Simulation summary

Pt3GeSe5 in Cm by r²SCAN+rVV10 -> mass per unit volume 9.72 g/cm3, signed distance to the hull of all other phases (positive above) 25 meV per atom, cohesive energy 4.47 eV/atom, N(EF) 0.13 per eV per atom
Sc3Ge in Cmcm by r²SCAN -> mass per unit volume 3.88 g/cm3, cohesive energy 4.55 eV/atom, N(EF) 0.549 per eV per atom
NaV(SO4)F2 in P21/m by r²SCAN+U -> mass per unit volume 2.83 g/cm3, signed distance to the hull of all other phases (positive above) 44 meV per atom
Ag5S3 in I4/m, non-spin-polarized by r²SCAN+rVV10 -> mass per unit volume 6.60 g/cm3, cohesive energy 3.17 eV/atom, N(EF) 0.011 per eV per atom